1. the gas-phase dissociation HfBr(NMe2)⁺ → Hf(NMe2)⁺ + Br: ωB97M-V//ωB97X-D3(BJ) (remark: not checked against measurements) dissociation energy at 0 K 3.73 eV
2. amorphous InGaZnO4 (cooled at 270 K/ps), Ga atom (bonded to 4 O; 3.92 Å from the defect) at an O vacancy holding one H (charge -1; as H on metal; the missing O was bonded to 1 In, 1 Ga and 2 Zn; nearest metals Zn at 1.8 Å, In at 2.0 Å, Ga at 2.2 Å, Zn at 2.3 Å and In at 3.4 Å): HSE06 on r2SCAN geometries (remark: such values missed their lab check; a learned potential made the glass; it may ionize in a larger cell; metals trap two of the electrons, and in HSE06 such forms are almost never as stable as charge +1; includes a lasting rearrangement of the glass; the sign means little, as η is near 1) quadrupole coupling C_Q of ⁷¹Ga -15.0 MHz
3. polar orthorhombic (Pca21) Hf0.5Zr0.5O2 with La on 3.12% of the cation sites and Ta on 3.12% of the cation sites, stress-free, one quasi-random Hf15Zr15LaTaO64 cell: r2SCAN+rVV10 effective coordination number of La 6.8, mean bond length of La 2.364 Å, effective coordination number of Hf 6.7, mean bond length of Hf 2.134 Å, effective coordination number of Zr 6.7, mean bond length of Zr 2.145 Å
4. α-cristobalite SiO2(101) with 4.9 single silanols per nm², band of the bend of CH bonded to two C and Hf (mixed with the bend of OH bonded to Si; the 5th highest in wavenumber of 6 such; 3 modes per cell) at the reacting site after the step O-Hf(C5H5)(NMe2)2* → O-HfH(C5H5)(NMe2)* + MeN=CH2 (earlier: HfCp(NMe2)3 binds at O-H and loses NMe2 as HNMe2), 1.6 nm² cell: r2SCAN+rVV10 (remark: such values missed their lab check in r2SCAN+rVV10; the product may have lower forms) harmonic wavenumber (intensity-weighted mean) 923 cm-1
5. surface decomposition of Al(C2H5)I2* to Al(C2H5)I* + I* on the Al termination of θ-CuAl2(001): r2SCAN+rVV10//rev-vdW-DF2 (remark: this method puts whole depositions too far uphill) reaction energy (each species adsorbed separately) -0.10 eV
6. Sn-substituted 3C-SiC (F-43m) at a doping level of 1.8×10²¹ atoms/cm³ (3.7% of C lattice positions), periodic array of neutral dopants, at the undoped r2SCAN lattice, no spin-orbit coupling: r2SCAN (remark: not checked against measurements) band velocity relative to the undoped band's (corrected for the array's band folding, conduction band, at the level that one electron per dopant would reach) 0.99, spectral weight kept by the unfolded band (conduction band, at the level that one electron per dopant would reach) 82 %, share of the band on Sn (conduction band, at the level that one electron per dopant would reach) 5.9 %, share of the band on the replaced atom before doping (conduction band, at the level that one electron per dopant would reach) 1.1 %
7. Ru(0001) surface with a (2×2) quarter-monolayer oxygen overlayer at hcp sites and 23.8 subsequently adsorbed fluorine atoms per nm², removal of one surface atom as RuOF4(g), 1.01 nm² cell: r2SCAN+rVV10 (remark: not checked against measurements; a rebuilt layer, which a real surface needn't reach; an upper bound) removal energy (at the easiest site found, with any ligands taken from the surface) 4.01 eV
8. reaction Mo((CH3)3CNH)N* + H* → MoN* + (CH3)3CNH2* on Mo/N-terminated β-Mo2N(001): rev-vdW-DF2 (remark: this method missed its lab check; the saddle is only one stage's, and another may be higher; DFT didn't follow the whole path) activation barrier from the separately adsorbed reactants 1.93 eV
9. gaseous GaH2(NMe2), name: (dimethylamido)dihydridogallium: binary-encounter-Bethe (BEB) theory on Hartree-Fock orbitals with an ωB97M-V threshold (remark: not checked against measurements) total electron-impact ionization cross section at 70 eV 11.5 Å², total electron-impact ionization cross section at 100 eV 11.3 Å², total electron-impact ionization cross section at 200 eV 9.08 Å², total electron-impact ionization cross section at 500 eV 5.51 Å², total electron-impact ionization cross section at 1000 eV 3.43 Å²
10. a-In-Zn-O (cation ratio In:Zn = 2:1), In atom (bonded to 4 O at 2.01 to 2.09 Å), defect-free, quenched sample 2: HSE06 on r2SCAN geometries (remark: such values missed their lab check, which had only other elements; a learned potential made the glass) quadrupole coupling C_Q of ¹¹⁵In -216 MHz
11. bare bixbyite In2O3(111), reaction Hf(NMe2)4 → Hf(NMe2)3* + NMe2* (dissociative adsorption), 1.78 nm² cell: RPBE//r2SCAN+rVV10 (remark: r2SCAN+rVV10 missed its lab check on barriers; a higher saddle may lie on the way; the saddle covers only a later part of the step) activation barrier (from the adsorbed state) 0.34 eV, transition-state energy (relative to the separated reactants) 0.46 eV, overall barrier (largest rise from any state to a later one) 0.46 eV
12. the (-301) twin boundary in β-Ga2O3: HSE06 (remark: from thin grains and few k-points, so it can be tenths of an eV off) computed band gap 3.64 eV, highest occupied level relative to the bulk valence band maximum 0.22 eV, lowest empty level relative to the bulk conduction band minimum -0.33 eV
13. sapphire (Al2O3), Au_i defect: DD-RSH-CAM (remark: a lower state may be missing; the carriers may be the host's own; the guest may have taken a host atom's site; this method missed its lab check on levels) zero phonon line (electron capture at charge +2) 5.92 eV, relaxation energy (electron capture at charge +2) 1.75 eV, mean phonon energy (electron capture at charge +2) 75 meV, classical barrier to nonradiative capture (electron capture at charge +2) 2.47 eV, emission peak if radiative (electron capture at charge +2) 4.17 eV, emission width at 300 K (electron capture at charge +2) 0.90 eV
14. amorphous Si3N4 with 4.3 NH2 and 4.3 NH per nm², reaction N-H* + MoO2Br2 → N-MoO2Br* + HBr at a full inhibitor layer of acetic acid (bound by AcOH + NH2* → C2H3O2* + NH3; 4.3 per nm²), 1.16 nm² cell: r2SCAN+rVV10 (remark: not checked against measurements; its edge-sharing tetrahedra may be unusually reactive; one patch of a glass that a learned potential made; the slab has a lower form) transition-state energy (relative to the separated reactants) 0.50 eV, activation barrier (from the adsorbed state) 1.49 eV, shift of the transition-state energy by the inhibitor (inhibited less uninhibited surface, each at its best site) 1.32 eV, reaction energy (from the separated reactants to the adsorbed products) -0.06 eV, reaction energy (from the separated reactants to the separated products) 0.00 eV
15. reconstructed, F-bearing fluorinated monoclinic ZrO2(-111) surface with 3.0 HF adsorbed per nm², 1.33 nm² cell: r2SCAN+rVV10 (remark: a rebuilt layer, which a real surface needn't reach; from a provisional projection) mean ICOHP of the intact back bonds to Zr before the modification (surface F bonded to 1 H of the added atoms) -2.84 eV, mean ICOHP of the intact back bonds to Zr after the modification (surface F bonded to 1 H of the added atoms) -3.37 eV
16. Si(CH3)3(N(C(CH3)(NCH3))(CH3))/Cu(111): rev-vdW-DF2 (remark: this method missed its lab check) adsorption energy (negative if bound) -0.97 eV, formation energy (against CH4(g), NH3(g), SiH4(g) and H2(g)) 3.97 eV
17. amorphous In-Ga-Zn oxide (In:Ga:Zn = 1:3:6), In atom (neighbours O at 2.09, 2.09, 2.20, 2.21, 2.24 and 2.33 Å; nearest metal Ga at 3.07 Å; 4.95 Å from the defect) at an O vacancy (charge +1; the missing O was bonded to 1 Ga and 2 Zn; nearest metals Zn at 1.6 Å, Ga at 1.8 Å, Zn at 2.4 Å, Zn at 2.6 Å and Ga at 2.8 Å): LAK on r2SCAN geometries (remark: not checked against measurements; a learned potential made the glass; the isotropic part lacks core polarization; this form is never the stable one in HSE06) isotropic ¹¹⁵In hyperfine coupling 25.2 MHz, principal ¹¹⁵In hyperfine value (smallest in size) 23.5 MHz, principal ¹¹⁵In hyperfine value (middle in size) 23.8 MHz, principal ¹¹⁵In hyperfine value (largest in size) 28.2 MHz
18. acetic acid adsorbed on bare monoclinic HfO2(-111), coverage 0.76 per nm², intact: HSE06-D3//r2SCAN+rVV10 (remark: at best metastable, as a reacted form is lower in r2SCAN+rVV10) adsorption energy (negative if bound) -1.66 eV
19. gas-phase reaction SiH2Cl2 + NH3 → SiH2Cl(NH2) + HCl: CCSD(T)//PBE0-D3(BJ) (remark: not checked against measurements; the barrier from the reactants' complex may be much higher) activation enthalpy at 298 K (one step, from separated reactants) 43.3 kJ/mol
20. fluorosilicate glass (SiOF) with 7% F (modelled as Si36F8O68), one NH3 molecule, at one cell's lowest site, centred 1.19 Å from the nearest atom of the undisturbed glass, closest contact N to Si 1.97 Å: r2SCAN on r2SCAN+rVV10 geometries (remark: not checked against measurements; the glass is a bond-switching model) solution energy (from the free gas, negative if bound) -0.29 eV
21. cleavage of free RuOCl2⁺ into RuCl2 and O with the charge retained on the O fragment: ωB97M-V//ωB97X-D3(BJ) (remark: not checked against measurements) dissociation energy at 0 K 7.83 eV
22. the gas-phase dissociative ionization e⁻ + Ti(iPr)(OMe)3 → Ti(iPr)(OMe)2 + OCH3⁺ (rearranged) + 2 e⁻: PBE0-D3(BJ)//ωB97X-D3(BJ) (remark: not checked against measurements) thermochemical threshold energy at 0 K 11.64 eV
23. amorphous Ta2O5 with 4.7 OH/nm², reaction O-H* + HfCpCl3 → O-Hf(C5H5)Cl2* + HCl (HfCpCl3 = trichloro(cyclopentadienyl)hafnium), 1.27 nm² cell: optB88-vdW//r2SCAN+rVV10 (remark: r2SCAN+rVV10 missed its lab check on barriers; includes a surface proton's move; one patch of a glass that a learned potential made; other bonds change too; the slab has a lower form) activation barrier (from the adsorbed state) 0.88 eV
24. the aqueous reaction H2O + [BF(OH)2(OSiH3)]⁻ → [BF(OH)3]⁻ + SiH3(OH), undissociated molecules at 1 mol/L in pure water, no explicit solvent: ωB97M-V/C-PCM//B3LYP-D4 (remark: checked against only a few measurements) Gibbs energy of reaction at 25 °C 9.4 kJ/mol
25. one extra Sr atom in organosilicate glass (SiCOH) with a 1:1 methyl:Si ratio, mean over cells' lowest sites: DD-PBE0 on r2SCAN geometries (remark: not checked against measurements; the glass is a bond-switching model) transition level above valence band (+2/0) 5.87 eV
26. the gas-phase reaction CH3NCO → CH3 + NCO: CCSD(T)//PBE0-D3(BJ) (remark: not checked against measurements) reaction enthalpy at 298 K 373.7 kJ/mol
27. α-AlF3 in No. 167, Ru_i defect: G0W0@r2SCAN + r2SCAN relaxation energies (remark: a lower state may be missing; less sure for a partly filled d or f shell; an unsure finite-size correction; the host's gap may be too narrow; the guest may have taken a host atom's site; not converged with the cell's size; not checked against measurements) transition level above valence band (+3/+2) 5.42 eV
28. free-standing (110) slab of tetragonal (P42/nmc) Hf0.5Zr0.5O2 with 6 cation layers, indexed on a 3.6 × 3.6 × 5.2 Å cell, Hf and Zr in alternate planes, with 1 HF taken up on each face per 26 Å² cell: r2SCAN+rVV10 (remark: not checked against measurements; it may have no barrier to the lower form; only metastable) effective coordination number in cation layer 1 (counted from the surface, mean of both faces) 6.1, effective coordination number in cation layer 2 (counted from the surface, mean of both faces) 7.0, effective coordination number in cation layer 3 (counted from the surface, mean of both faces) 6.7
29. N on O's site in amorphous In-Ga-Zn oxide (In:Ga:Zn = 3:1:2), at an O site originally bonded to In at 2.10 Å, In at 2.18 Å, In at 2.21 Å, In at 2.27 Å: DD-PBE0 (remark: a learned potential made the glass; not checked against measurements, and a related check on crystals missed; a single hole may be bound too weakly; one site in one model) transition level below conduction band (0/-1) 1.16 eV, transition level above valence band (0/-1) 1.86 eV
30. the transition state of the gas-phase ligand exchange Pt(MeCp)(CH3)3 + AlCl3 → Pt(CH3)3Cl + Al(MeCp)Cl2, singlet path, step 1 of 2: ωB97X-D3(BJ) Al-C distance (bond that the reaction forms) 2.09 Å, Al-C Mayer bond order (bond that the reaction forms) 0.62
31. gaseous SiMe3(OEt): PBE0-D3(BJ) Si-C distance (centre to ligand) 1.870 Å, Si-O distance (centre to ligand) 1.655 Å, intrinsic atomic orbital charge on the central Si 1.39 e, Bader charge on the central Si 2.97 e
32. InP in No. 216, Y_In at the (111) CTB, a rotation twin, charge 0: r2SCAN (VASP) (remark: not checked against measurements) segregation energy (on the site nearest the fault plane, negative if bound) -0.045 eV, segregation energy (on the lowest site near the fault, negative if bound) -0.052 eV, change in the fault energy per 1% of sites (of the In sites, estimated for a dilute random solution) -1.0 mJ/m²